Formula  System  Theory  Remark  Result
a free-standing (001) film of 6 cation layers cut from tetragonal (P42/nmc) HfO2  indexed on a 3.6 × 3.6 × 5.2 Å cell, with 1 × (O replaced by 2 Cl) on each face per 25 Å² cell  PBEsol on r²SCAN+rVV10 geometries  not checked against measurements; the bare film is only metastable; it may have no barrier to the lower form; only metastable  total-energy change per oxygen atom of the bare film replaced by 2 Cl, with uptake of HCl and release of H2O (exothermic if negative) -0.248 eV
alpha-cristobalite SiO2 (101) surface carrying 4.9 × 10¹⁴ single silanols/cm²  band of the antisymmetric Si-O stretch of O bonded to two Si (one mode per cell) at the reacting site before the step O-SiMe3* + SiCl4 → O-SiCl3* + SiMe3Cl (earlier: SiMe3(NMe2) binds at O-H and loses NMe2 as HNMe2), 1.6 nm² supercell  r²SCAN+rVV10  -  average bond length for the stretching mode 1.626 Å; Cartesian spring constant between the bonded atoms along the internuclear axis 25.6 eV/Å²